We ran mBEEF on neutral Li at an interstitial site (Li(i)) in PtNbHfS6 (P3m1, no. 156) (periodic cell with 36 atoms) and found that its average DOS within approximately ±0.4 eV of the Fermi level is 0.269 states/eV per atom. When a Cu dopant on a Zn site (Cu(Zn)) in SnZnMnSe4 (Imma, no. 74) (1/4 substitution) is calculated with GGA-PBEsol, the average DOS within approximately ±0.4 eV of the Fermi level is 0.412 states/eV per atom, the spin polarization near EF is 13.44 %, the total magnetic moment per cell is 13.14 μ_B and the maximum spin magnetic moment on a single atom is 3.350 μ_B.